Computed values

formula & system & theory & remark & binding energy of H referenced to interstitial H (4.3 Å into the amorphous Si$_{3}$N$_{4}$), Fermi energy at the VBM of Si, positive = bound [eV] & binding energy of H relative to an interstitial H 4.3 Å into the amorphous Si$_{3}$N$_{4}$, E$_{F}$ at midgap of Si (positive = bound) [eV] & H binding energy (positive if bound) relative to interstitial H 4.3 Å into amorphous Si$_{3}$N$_{4}$, Fermi level at the CBM of Si [eV] \\
\hline
complex of added H and an N dangling bond (two Si nearest neighbors) in the vicinity of the Si$_{3}$N$_{4}$/Si(001) interface & depth in a-Si$_{3}$N$_{4}$ = 3.1 Å, relative to interface 1 & HSE & one site in one model; a lower structure may be missing; not checked against measurements & 1.51 & 1.51 & 1.51 \\